DFT results

HSE06, on the structure from r²SCAN, of the electrons alone, at long wavelengths gives RbNaHfO3 (Cmcm) a refractive index in HSE06 of 1.681 and a birefringence in HSE06 of 0.115.

In the lab, CuAlTe2 (I-42d) shows a refractive index of 3.3 (chalcopyrite). HSE06, on the structure from r²SCAN+rVV10, of the electrons alone, at long wavelengths predicts that CuAlTe2 (I-42d) has a refractive index in HSE06 of 2.794 and a birefringence in HSE06 of 0.002.

HSE06, on the structure from r²SCAN, of the electrons alone, at long wavelengths gives Ca3B2N4 (R-3m) a refractive index in HSE06 of 1.944 and a birefringence in HSE06 of 0.051.

As measured, LiF (Fm-3m) has a refractive index of 1.39 (visible spectrum). HSE06, on the structure from r²SCAN, of the electrons alone, at long wavelengths gives LiF (lithium fluoride) a refractive index in HSE06 of 1.402 and a birefringence in HSE06 of 0.000.

Experimentally, Al2O3 (R-3c) has a refractive index of 1.76 (sapphire, birefringent) and a size of the birefringence of 0.008 (sapphire, single crystal, at 1053 nm). HSE06, on the structure from r²SCAN, of the electrons alone, at long wavelengths gives corundum (aluminum oxide) a refractive index in HSE06 of 1.745 and a birefringence in HSE06 of 0.007.

HSE06, on the structure from r²SCAN+rVV10, of the electrons alone, at long wavelengths predicts that MgZnSi2O6 (R-3) has a refractive index in HSE06 of 1.519 and a birefringence in HSE06 of 0.003.

HSE06, on the structure from r²SCAN+rVV10, of the electrons alone, at long wavelengths predicts that SnP2O7 (tin(IV) pyrophosphate) (R-3) has a refractive index in HSE06 of 1.589 and a birefringence in HSE06 of 0.002.

HSE06, on the structure from r²SCAN+rVV10, of the electrons alone, at long wavelengths predicts that Be2AlF7 (R-3) has a refractive index in HSE06 of 1.312 and a birefringence in HSE06 of 0.006.